Relaxed structures from a DFT study of an O vacancy near the interface of orthorhombic Hf0.5Zr0.5O2(100) on amorphous Al2O3

They can include metastable forms and reference structures, such as a clean host or a free molecule. Learned potentials proposed many of the starting structures, and made any amorphous part.

A periodic cell (Al108Hf50O361Zr50, charge +1, net moment 1 μB), relaxed in HSE06:
569
Lattice="11.3553 11.343 0 -11.2586 11.343 0 0 0 24.4208" pbc="T T T"
O -4.148 15.292 0.034
O 7.167 15.301 0.025
O -7.692 8.169 0.117
O 3.59 8.181 0.139
O -3.796 8.678 0.111
O 7.529 8.688 0.114
O -6.823 10.78 0.097
O 4.487 10.801 0.083
O -5.05 12.93 0.084
O 6.267 12.94 0.087
O 1.38 3.391 0.166
O -2.678 6.1 0.175
O 1.416 14.732 0.165
O -6.551 15.843 0.242
O 4.751 15.829 0.228
O -2.647 17.452 0.168
O -1.241 10.053 0.411
O 10.079 10.07 0.395
O -0.162 6.481 0.512
O -9.496 10.983 0.521
O -2.244 13.528 0.524
O 9.089 13.547 0.532
O -0.133 17.798 0.516
O 1.788 10.959 0.567
Zr -4.888 11.094 0.929
Zr 6.45 11.11 0.934
Zr 4.14 6.367 1.049
Zr -2.439 4.245 1.15
Zr -9.339 12.971 1.125
Zr 1.948 12.992 1.139
Zr -2.395 15.593 1.141
Zr 4.185 17.719 1.052
Zr -0.155 19.652 1.23
Zr -0.204 8.281 1.313
Hf 1.08 5.063 1.39
Hf 3.303 9.791 1.425
Hf 1.116 16.409 1.416
Hf -3.773 7.204 1.495
Hf -8.058 9.726 1.46
Hf -5.71 14.368 1.459
Hf 5.588 14.38 1.459
Hf -3.706 18.574 1.513
Hf -1.385 11.952 1.552
Hf 9.942 11.961 1.555
O -7.479 13.181 1.804
O 3.82 13.157 1.797
O -3.146 10.954 1.97
O 8.167 10.98 1.966
O -0.662 4.171 2.138
O -0.622 15.408 2.089
O 1.584 19.955 2.075
O -5.397 6.181 2.236
O 5.884 6.283 2.269
O -1.902 7.924 2.396
O 5.11 10.209 2.435
O -1.814 19.274 2.422
O 0.424 1.16 2.488
O 2.772 5.666 2.526
O -6.218 10.216 2.462
O 0.462 12.482 2.503
O 7.35 14.758 2.549
O 2.836 16.987 2.521
O -3.956 14.766 2.556
O -7.455 8.004 2.737
O -5.202 12.566 2.702
O 6.099 12.564 2.706
O 1.615 3.423 2.786
O -2.961 5.673 2.801
O 3.685 8.107 2.751
O 1.668 14.74 2.779
O -2.916 17.024 2.792
O -0.707 10.232 2.86
O -0.698 21.644 2.881
O 0.374 6.681 2.982
O -4.212 8.549 3.099
O 7.103 8.573 3.11
O 2.649 10.922 3.097
O -8.654 10.956 3.111
O 0.424 17.769 3.092
O -1.856 13.104 3.222
O 9.458 13.147 3.211
O -6.375 15.326 3.188
O 4.924 15.29 3.206
Zr -2.52 9.658 3.688
Zr 8.804 9.663 3.72
Zr -6.902 11.968 3.722
Zr 4.395 11.982 3.725
Zr -0.156 2.901 3.789
Zr -0.119 14.244 3.783
Zr 2.158 18.776 3.789
Zr -4.73 5.129 3.861
Zr 2.121 7.387 3.888
Zr -4.674 16.482 3.86
Hf 3.089 4.06 4.11
Hf -1.432 6.377 4.051
Hf -5.98 8.649 4.088
Hf 5.32 8.638 4.081
Hf -10.494 10.899 4.106
Hf 0.812 10.929 4.103
Hf -3.694 13.189 4.08
Hf 7.614 13.189 4.07
Hf 3.118 15.432 4.111
Hf -1.378 17.716 4.074
O 1.007 8.9 4.58
O -3.563 11.12 4.63
O 7.749 11.132 4.634
O -8.054 13.366 4.623
O 3.237 13.365 4.619
O -1.248 4.376 4.686
O -5.845 6.621 4.708
O 5.434 6.618 4.707
O -1.246 15.691 4.667
O 1.013 20.212 4.658
O 0.163 1.287 5.123
O 2.431 5.801 5.123
O -2.064 8.101 5.062
O -6.604 10.392 5.115
O 4.696 10.381 5.092
O 0.201 12.648 5.138
O 2.47 17.176 5.121
O -2.034 19.451 5.09
O -4.316 14.889 5.175
O 6.998 14.88 5.175
O 1.333 3.542 5.416
O -3.188 5.838 5.373
O -7.739 8.125 5.387
O 3.578 8.107 5.421
O -0.898 10.376 5.438
O -5.435 12.641 5.375
O 5.861 12.638 5.373
O 1.375 14.9 5.406
O -3.164 17.183 5.377
O -0.866 21.715 5.45
O -0.095 6.605 5.734
O -4.661 8.867 5.792
O 6.628 8.863 5.782
O -9.197 11.099 5.829
O 2.111 11.109 5.824
O -2.412 13.383 5.828
O 8.915 13.392 5.816
O -6.893 15.641 5.832
O 4.408 15.647 5.829
O -0.122 17.925 5.803
Zr -2.556 4.09 6.413
Zr 4.252 6.352 6.439
Zr -0.293 8.639 6.391
Zr -4.787 10.901 6.392
Zr 6.516 10.899 6.388
Zr -9.298 13.126 6.414
Zr 2.004 13.141 6.412
Zr -2.509 15.436 6.414
Zr 4.28 17.709 6.41
Zr -0.24 19.978 6.41
Hf 0.959 5.139 6.731
Hf -3.542 7.424 6.711
Hf -8.039 9.699 6.747
Hf 3.262 9.706 6.745
Hf -1.273 11.967 6.728
Hf 10.032 11.964 6.726
Hf -5.755 14.217 6.75
Hf 5.547 14.22 6.746
Hf 1.015 16.495 6.727
Hf -3.483 18.777 6.715
O -0.726 4.007 7.312
O -5.221 6.273 7.254
O 6.093 6.28 7.26
O 1.535 8.604 7.28
O -2.985 10.835 7.313
O 8.315 10.838 7.314
O -7.47 13.076 7.308
O 3.834 13.076 7.304
O -0.675 15.342 7.304
O 1.588 19.948 7.308
O 0.461 1.12 7.727
O 2.727 5.673 7.699
O -1.766 7.958 7.733
O 0.513 12.462 7.732
O 2.785 17.018 7.705
O -6.247 10.21 7.793
O 5.052 10.215 7.783
O -3.991 14.766 7.757
O 7.316 14.764 7.751
O -1.726 19.306 7.763
O -2.853 5.682 7.987
O -7.402 7.962 8.006
O 3.897 7.963 8.02
O -0.658 10.211 8.036
O -5.11 12.503 8.044
O 6.194 12.504 8.041
O -2.802 17.027 7.987
O -0.612 21.556 8.042
O 1.611 3.398 8.064
O 1.663 14.744 8.057
O 0.381 6.314 8.428
O -4.123 8.523 8.448
O 7.175 8.537 8.443
O 0.439 17.651 8.447
O -8.606 10.824 8.496
O 2.697 10.819 8.495
O -1.843 13.122 8.48
O 9.462 13.125 8.478
O -6.351 15.349 8.48
O 4.958 15.337 8.483
Zr -4.671 5.162 9.013
Zr 2.126 7.387 9.01
Zr -4.616 16.505 9.019
Zr 2.181 18.729 9.014
Zr -0.191 2.864 9.058
Zr -2.452 9.717 9.083
Zr 8.853 9.718 9.088
Zr -6.859 11.924 9.054
Zr 4.445 11.927 9.051
Zr -0.142 14.213 9.053
Hf -10.47 10.814 9.302
Hf 0.833 10.821 9.3
Hf 3.113 4.001 9.375
Hf -1.413 6.391 9.354
Hf -5.907 8.576 9.409
Hf 5.396 8.578 9.411
Hf -3.639 13.194 9.424
Hf 7.665 13.195 9.421
Hf 3.161 15.347 9.372
Hf -1.362 17.738 9.358
O -5.913 6.54 9.83
O 5.396 6.541 9.831
O 0.953 8.816 9.918
O 3.26 13.314 9.947
O 1.002 20.157 9.928
O -1.213 4.376 10.002
O -3.572 11.174 9.98
O 7.732 11.177 9.983
O -8.042 13.314 9.951
O -1.171 15.716 9.999
O 2.465 5.738 10.232
O 2.515 17.08 10.239
O 0.217 1.196 10.294
O 0.259 12.543 10.298
O -4.214 14.938 10.34
O 7.098 14.939 10.335
O -1.991 8.12 10.406
O -1.945 19.465 10.417
O -3.225 5.889 10.546
O -6.548 10.335 10.508
O 4.757 10.337 10.505
O -3.177 17.232 10.548
O -0.984 10.437 10.635
O 10.323 10.438 10.639
O 1.324 3.483 10.729
O -7.764 8.063 10.666
O 3.54 8.063 10.669
O -5.503 12.693 10.724
O 5.8 12.695 10.724
O 1.37 14.828 10.724
O -4.505 8.904 11.002
O 6.799 8.905 11.003
O -0.166 6.62 11.169
O -9.182 10.929 11.195
O 2.122 10.93 11.192
O -2.354 13.371 11.164
O 8.958 13.373 11.161
O -6.883 15.582 11.227
O 4.426 15.582 11.228
O -0.123 17.961 11.177
Zr -9.379 12.902 11.536
Zr 1.925 12.905 11.534
Zr 4.109 6.282 11.639
Zr -0.235 8.76 11.65
Zr 4.159 17.623 11.64
Zr -2.678 4.163 11.657
Zr -4.783 10.863 11.707
Zr 6.521 10.864 11.706
Zr -2.628 15.506 11.659
Zr -0.188 20.104 11.655
Hf 0.802 5.058 11.893
Hf 0.853 16.402 11.893
Hf -3.422 7.421 11.963
Hf -3.375 18.765 11.965
Hf -7.91 9.54 12.12
Hf 3.393 9.542 12.118
Hf -1.247 11.958 12.182
Hf 10.058 11.958 12.184
Hf -5.934 14.075 12.233
Hf 5.37 14.074 12.236
O -5.397 6.853 12.337
O 5.908 6.852 12.338
O -0.853 4.133 12.658
O 2.358 5.933 12.729
O -2.862 10.687 12.716
O 8.444 10.688 12.717
O -0.802 15.475 12.657
O 2.409 17.275 12.732
O 1.51 8.542 12.79
O -7.846 13.326 12.77
O 3.459 13.325 12.77
O 1.561 19.885 12.792
O 0.385 1.65 12.928
O 0.434 12.993 12.929
O -4.157 14.726 12.963
O 7.15 14.725 12.961
O -2.991 5.711 13.098
O -1.622 8.091 13.125
O -0.182 10.359 13.114
O -2.942 17.055 13.098
O -1.576 19.435 13.13
O -0.133 21.702 13.116
O -6.095 9.792 13.179
O 5.207 9.794 13.178
O -5.152 12.255 13.22
O 6.154 12.255 13.22
O -7.487 7.709 13.434
O 3.818 7.709 13.434
O -3.909 8.258 13.834
O 7.394 8.26 13.834
O -1.881 1.983 13.908
Al -0.342 2.99 13.947
O 1.365 3.88 13.915
Al -5.674 7.81 13.889
Al 5.63 7.81 13.89
O -8.429 10.441 13.906
O 2.873 10.442 13.905
O -1.833 13.326 13.907
Al -0.293 14.333 13.948
O 1.415 15.219 13.92
Al 2.112 7.166 14.049
Al -2.629 9.513 14.087
Al 8.677 9.513 14.087
O 4.458 15.147 14.14
O -6.848 15.151 14.137
Al 2.162 18.509 14.051
Al 2.888 2.91 14.196
Al 1.203 9.918 14.202
Al 2.935 14.248 14.2
Al 1.255 21.261 14.201
Al -3.344 14.075 14.367
Al 7.963 14.077 14.366
O 0.316 6.38 14.464
O 0.364 17.723 14.467
Al -3.623 5.755 14.746
Al -1.123 7.364 14.739
Al -3.576 17.098 14.746
Al -1.074 18.708 14.742
O -5.377 6.089 14.788
O 5.93 6.091 14.789
Al -4.855 11.674 14.85
Al 6.452 11.675 14.85
Al -7.09 9.946 15.016
Al 4.215 9.948 15.012
Al 4.476 5.182 15.2
Al 4.523 16.525 15.2
O 1.585 8.428 15.292
O -3.522 10.556 15.274
O 7.785 10.556 15.274
O 1.634 19.772 15.292
O -3.222 4.151 15.415
Al 0.964 4.973 15.405
O 2.758 5.821 15.357
O -1.267 9.06 15.403
O -3.175 15.493 15.414
Al 1.013 16.316 15.406
O 2.806 17.164 15.358
O -1.221 20.405 15.405
O -6.026 8.53 15.491
O 5.278 8.531 15.49
O -4.26 13.158 15.505
O 7.046 13.16 15.504
O -0.505 3.883 15.586
O -10.525 10.977 15.644
O 0.78 10.974 15.648
O -8.91 13.447 15.558
O 2.401 13.437 15.561
O -0.459 15.227 15.586
O -2.377 6.605 15.734
O -2.331 17.949 15.735
O -6.238 11.317 15.813
O 5.068 11.317 15.812
O -8.064 9.929 16.534
O 3.24 9.933 16.531
Al -9.588 12.243 16.513
Al 1.722 12.235 16.519
Al -0.287 9.962 16.598
Al -0.237 21.31 16.594
Al -1.941 4.007 16.651
Al -1.895 15.35 16.65
O 4.449 4.9 16.953
Al -5.178 8.152 16.997
Al 6.127 8.153 16.995
Al 2.208 8.638 16.954
Al -3.089 10.31 16.97
Al 8.219 10.31 16.968
O 4.497 16.242 16.952
Al 2.258 19.98 16.955
O 1.164 5.237 17.226
Al -3.928 13.338 17.2
Al 7.379 13.338 17.199
O 1.212 16.574 17.226
O -2.225 2.341 17.262
O -3.443 8.634 17.334
O 7.862 8.635 17.333
O -2.176 13.684 17.261
O -4.652 6.465 17.425
O -4.607 17.809 17.425
Al 2.92 5.662 17.479
O -1.485 10.911 17.451
O 9.823 10.913 17.45
Al -6.962 10.994 17.499
Al 4.345 10.993 17.497
Al 2.968 17.001 17.481
Al -2.747 6.885 17.681
Al -2.702 18.227 17.679
O 0.484 1.391 17.752
O 3.084 7.381 17.781
O 0.715 9.162 17.822
O -3.935 11.648 17.779
O 7.368 11.647 17.774
O 0.534 12.726 17.759
O 3.13 18.72 17.78
O 0.762 20.505 17.815
O -5.959 9.414 17.93
O 5.343 9.413 17.929
O -8.466 11.97 17.862
O 2.842 11.965 17.872
O -4.809 14.57 17.917
O 6.497 14.568 17.919
Al -5.315 16.21 17.908
Al 5.992 16.21 17.906
O -2.329 5.082 17.991
O -2.284 16.424 17.992
Al -1.183 1.223 18.174
Al -1.135 12.565 18.17
O -0.978 7.147 18.277
O -0.932 18.486 18.271
Al 0.215 5.849 18.606
Al 0.261 17.187 18.604
O -6.196 11.634 19.007
O 5.113 11.632 19.004
Al -9.614 12.416 19.181
Al 1.692 12.409 19.191
O 3.097 5.337 19.301
Al 0.045 8.332 19.326
O 3.141 16.676 19.302
Al 0.089 19.674 19.313
O 1.212 6.994 19.505
Al -4.369 11.438 19.487
Al 6.94 11.439 19.483
O 1.255 18.333 19.5
Al -6.32 9.213 19.613
Al 4.986 9.216 19.612
O -3.328 6.809 19.729
O -5.404 16.293 19.673
O 5.902 16.294 19.669
O -3.284 18.154 19.726
O -1.142 2.08 19.765
O 1.657 2.827 19.758
O -0.467 4.714 19.77
Al 3.052 7.238 19.762
O -8.095 9.194 19.844
O -1.095 13.415 19.763
O 1.703 14.163 19.766
O -0.421 16.051 19.768
Al 3.096 18.579 19.764
O -6.327 7.476 19.873
O 4.981 7.478 19.877
O 3.212 9.195 19.855
Al -2.276 5.131 19.958
O -10.782 11.181 19.992
O 0.53 11.169 20.004
Al -2.228 16.473 19.957
O -2.534 11.481 20.116
O 8.774 11.488 20.099
O -1.428 20.242 20.145
Al 3.034 3.871 20.242
O -1.469 8.899 20.154
Al 3.077 15.213 20.247
O -3.195 3.689 20.319
Al -5.004 6.466 20.346
Al 6.302 6.465 20.348
O -6.825 14.173 20.318
O 4.479 14.174 20.314
O -3.145 15.03 20.323
Al 0.055 3.175 20.404
O -4.913 10.005 20.365
O 6.394 10.005 20.365
Al -6.816 12.418 20.445
Al 4.493 12.42 20.438
O -4.476 12.973 20.372
O 6.83 12.973 20.372
Al 0.099 14.512 20.408
Al -4.999 14.723 20.448
Al 6.306 14.724 20.441
O -8.496 11.878 20.516
O 2.814 11.873 20.531
Al -1.069 10.586 20.688
Al 10.237 10.589 20.671
Al -2.684 13.294 20.653
Al 8.623 13.299 20.652
Al -9.257 10.233 20.753
Al 2.047 10.227 20.768
O 0.829 8.923 21.016
O 0.869 20.276 20.981
Al -2.358 19.038 21.145
Al -2.398 7.693 21.153
O -1.991 5.983 21.569
O -1.943 17.333 21.564
O 3.044 7.162 21.821
O 3.079 18.504 21.815
O 2.492 4.281 21.936
O 2.535 15.621 21.942
O -3.566 8.709 22.047
O 7.74 8.714 22.045
O -6.259 11.64 21.972
O 5.052 11.642 21.967
O 0.185 2.747 22.12
O -4.893 6.263 22.083
Al -4.989 10.289 22.113
Al 6.322 10.288 22.113
O 0.226 14.081 22.123
O -4.836 17.609 22.086
O -5.065 14.883 22.269
O 6.234 14.883 22.262
O -8.529 10.089 22.425
O 2.773 10.084 22.446
O -0.997 10.534 22.443
O 10.29 10.553 22.424
O -2.551 13.405 22.426
O 8.757 13.419 22.428
Al 0.314 19.45 22.415
O 0.465 6.353 22.458
Al 0.271 8.112 22.46
O 0.507 17.692 22.452
Al 2.121 5.891 22.636
O -6.018 8.891 22.567
O 5.294 8.894 22.589
Al 2.165 17.234 22.649
Al -7.72 8.543 22.806
Al 3.593 8.541 22.815
Al 1.764 2.965 22.909
O -1.448 7.974 22.902
Al 1.804 14.305 22.913
O -1.399 19.322 22.904
Al -4.723 7.781 23.114
Al 6.596 7.781 23.123
Al -7.624 11.477 23.104
Al 3.683 11.489 23.083
Al -1.254 6.002 23.293
Al 7.277 13.86 23.342
Al -1.208 17.342 23.292
Al -1.136 2.471 23.437
Al -2.463 9.56 23.428
Al 8.851 9.578 23.408
O -3.887 10.857 23.405
O 7.425 10.865 23.399
O -8.541 12.938 23.392
O 2.745 12.924 23.403
Al -4.024 13.847 23.351
Al -1.094 13.804 23.44
Al -5.203 16.335 23.405
Al 6.094 16.334 23.403
O -1.248 4.231 23.802
O -1.231 15.567 23.783
O 0.854 20.271 23.842
Al 0.289 22.01 23.824
O 0.806 8.898 23.926
Al 0.23 10.647 23.861
O -0.163 1.084 24.228
O -0.119 12.417 24.245
O -5.389 6.68 24.338
O 5.913 6.684 24.34
O 2.429 5.819 24.364
O 2.466 17.162 24.377
